When an Au adatom on Rh(100) is calculated with RPBE (remark: the same calculation in r2SCAN+rVV10 missed its lab check on barriers), the hopping diffusion barrier in the easiest direction is 0.467 eV.
When a single Ag adatom on Ru(10-10) is calculated with RPBE (remark: the same calculation in r2SCAN+rVV10 missed its lab check on barriers; the program warned about an electronic state; the slab's magnetism may be an artefact), the hopping diffusion barrier in the easiest direction is 0.125 eV and the hopping diffusion barrier in the second easiest direction is 0.447 eV.